DFT results

## the gas-phase reaction BCl2(O2CH) → BCl2 + O2CH
PBE0-D3(BJ) results
closest B···O distance to the leaving ligand in the undissociated reactant: 1.365 angstrom
upper end of the range of B–O distances to the leaving ligand in the optimized reactant structure: 2.923 angstrom
overall Wiberg-Mayer bond order between the leaving ligand and the rest of the complex: 1.05
relaxed force constant of the bond that breaks: 543 N/m
atoms-in-molecules (AIM) charge on the leaving ligand in the reactant: -0.80 e
vertical electronic dissociation energy (unrelaxed fragments): 553 kJ mol⁻¹